When gas-phase negative ion formation via e⁻ + WCl₅(OH₂) → WCl₄(OH₂)⁻ + Cl is calculated with r2SCAN-D4//ωB97X-D3(BJ) (remark: not checked against measurements), the thermochemical threshold at 0 K is 0.90 eV.